First-principles data

Crystal & Space group & System & Functional & Remark & Result \\
\hline
tetragonal Hf$_2$ZrSiS$_8$ & P$\bar{4}$2m, No. 111 & - & r2SCAN & - & cell volume per atom 19.4 Å³ per atom \\
monoclinic AgCu$_2$AsSO$_3$ & Cm, No. 8 & - & PBEsol & - & cell volume per atom 13.9 Å³ per atom \\
hexagonal W$_3$Pt$_2$ intermetallic & P6$_3$/mmc, No. 194 & - & HSE06 & doubtful: it includes the strain energy of another functional's geometry & formation energy 0.79 eV atom⁻¹ \\
MgLuNi2P2 & P-3m1 & - & SevenNet-l3i5 (machine-learned potential) & - & C$_{44}$ 33.37 GPa; Poisson's ratio ν$_H$ in the Hill approximation 0.326; v$_L$ (polycrystal) 4.848 km/s; aggregate shear-wave velocity V$_S$ 2.466 km/s; elastic Debye temperature θ$_D$ 329.6 K \\
monoclinic CoNi$_2$ intermetallic & C2/m, No. 12 & -1% uniaxial strain along [010] & r2SCAN & - & total magnetic moment per atom 1.07 Bohr magnetons per atom \\
rhombohedral B$_3$N$_2$As & R32, No. 155 & -2.25% biaxial strain in the (0001) plane & rVV10 & - & cell volume per atom 13.0 Å³ per atom \\
orthorhombic Mg$_4$Co intermetallic & Ibam, No. 72 & - & r2SCAN & - & density of states within about 0.2 eV of the Fermi energy 0.377 states/eV per atom; spin polarization around the Fermi energy -14.12 %; largest on-site spin moment 1.523 μB \\
monoclinic C$_5$H$_8$N$_4$O$_4$ & Cc, No. 9 & - & MGGAC & - & direction-averaged hole mass m$_h$ (harmonic mean) 3.643 mₑ \\
Ta2MoWS8 & Pmm2 & - & r2SCAN+D3(BJ) & - & unit cell dimension a 3.253 angstrom; unit cell dimension b 12.22 angstrom; c-axis lattice parameter 5.646 angstrom; volumetric mass density 6.644 g/cm³; mean nearest-neighbour distance 2.421 angstrom \\
Zr5Al3 & I4/mcm & -0.75% uniaxial strain along [001] & MACE-MPA-0 (machine-learned potential) & - & cell volume per atom 20.5 Å³ per atom \\
monoclinic Hf$_2$Zr$_2$S$_5$Se$_3$ & Pm, No. 6 & +4.5% shear strain between [100] and [010] & r2SCAN+D3(BJ) & - & direction-averaged hole mass m$_h$ (harmonic mean) 0.304 mₑ; elastic strain energy 8.233 meV/atom; shearing stress 2.483 GPa \\
tetragonal Sc$_5$Ru$_4$In intermetallic & P4/mmm, No. 123 & - & r2SCAN+SOC & - & cell volume per atom 17.5 Å³ per atom \\